| Crystal | Space group | Functional | Energy of mixing from LaYBi and GdYBi in the I4/mmm structure [meV/atom] | Poisson's ratio (Hill average) | Longitudinal speed of sound in a polycrystal [km/s] | Transverse speed of sound in a polycrystal [km/s] | Elastic Debye temperature [K] |
|---|---|---|---|---|---|---|---|
| LaGd3Y4Bi4 | C2/m | DFT-PBEsol | 7.99 | 0.262 | 3.470 | 1.970 | 213.0 |